Calculated properties

At the DFT-PBEsol level, Ge3Si in Pmn21 (+1.5% uniaxial strain along [001]) shows a unit-cell parameter a of 3.946 Å, a lattice constant b of 6.515 Å, a c of 6.957 Å, a mass per unit volume of 4.568 g/cm³, a mean NN distance of 2.416 Å and a min. Ge–1NN distance of 2.415 Å.